Simulation summary

## CaNi5Cu7 (space group Imm2)
r2SCAN results
compression modulus: 145 GPa

## C12H15N3S (space group P-1)
r2SCAN+rVV10 results
electric field gradient V_zz at S: 21.4 ×10²¹ V/m²
S-site field-gradient asymmetry parameter: 0.60
S quadrupolar coupling constant C_Q (absolute value): 36.0 MHz
highest zero-field quadrupole resonance frequency of the S nuclei: 19.0 MHz

## MoP2O7 (space group C2)
HSE06 results
calculated VBM–CBM gap: 1.88 eV

## NaLiNi(PO4)F (space group P21/c)
r2SCAN+U results
electron effective mass in a direction tilted 3 degrees from the perpendicular to the ab plane: 37 m_0